DFT results

Ag₃GaAl₂ (Pmmn, No. 59) by HSE -> density of states within about 0.4 eV of the Fermi level 0.202 states/eV per atom
Ir₂RhGa₆ (P3̄m1, No. 164), neutral Ir vacancy, 36 atoms per supercell by HSE -> density of states within about 0.4 eV of the Fermi level 0.357 states/eV per atom